1. ScSe2 in #12: HSE06 hybrid DFT calculated energy band gap 1.94 eV
2. half-Heusler NiTiGe, temperature: 300, bands: hse06, carriers: holes, doping: 19: strained cells' stresses (r2SCAN) longitudinal modulus used as AMSET input 285 GPa
3. NiFe2(01-11) in #164: r2SCAN meta-GGA work function 4.87 eV
4. Ta8WOsSb2 in Pmm2: r2SCAN+rVV10 enthalpy of formation -0.16 eV/atom